Simulation summary

We ran rev-vdW-DF2 on the reaction Co(CO)3(NO)* → Co(CO)3* + NO* on Co(0001) (remark: it probably has a faster way to split) and found that its Co-O bond length in the transition state (breaking bond) is 2.68 angstrom, its abs(ν$_{imag}$) at the TS, rigid slab is 62 cm⁻¹, its net Bader charge of the adsorbate at the transition state is -1.48 e and its ZPE correction to the forward barrier is -0.01 eV.